First-principles data

r²SCANh run on AgHg4Br5 in Imm2 finished: calculated Eg = 1.4 eV
r²SCAN run on NaPd3Ge2 in P6/mmm finished: net spin moment = 0.0 Bohr magnetons per atom